Computed values

P on the O site (P_O) in α-quartz SiO2 [P3221, No. 154] (charge -1, C1 symmetry, atom: the defect's P, with 2 Si as neighbours) was studied in RPBE at r2SCAN's lattice, where its highest local vibrational mode (LVM) frequency with only this atom allowed to move equals 485 cm^-1.
C on O's site next to C on O's site in monoclinic HfO2 [P21/c] (charge -2, at a 4-fold site of O and a 3-fold site of O, C1 symmetry, atom: the other of the defect's two C, with 1 C and 4 Hf as neighbours) was studied in r²SCAN, where its highest local vibrational mode (LVM) frequency with only this atom allowed to move equals 835 cm^-1, its Einstein wavenumber along the intermediate principal axis (all other atoms fixed) equals 742 cm^-1 and its Einstein-oscillator wavenumber ν̃_E for one atom vibrating along its axis of smallest force constant in an otherwise rigid lattice equals 413 cm^-1.
A complex of the H interstitial and a native C interstitial (H_i–C_i) in 4H-SiC (4H polytype, charge +1, Cs symmetry, atom: the defect's H, with 1 C as neighbours) was studied in r²SCAN, where its highest local vibrational mode (LVM) frequency with only this atom allowed to move equals 2855 cm^-1, its Einstein wavenumber along the intermediate principal axis (all other atoms fixed) equals 1418 cm^-1 and its Einstein-oscillator wavenumber ν̃_E for one atom vibrating along its axis of smallest force constant in an otherwise rigid lattice equals 1160 cm^-1.